Calculated properties

| formula | space group | theory | K_0 [GPa] |
|---|---|---|---|
| monoclinic SnHfO₄ | P2/c | r2SCAN | 198 |
| tetragonal Ni₂HfCaSb₂ | P4̄m2 | r2SCAN | 99 |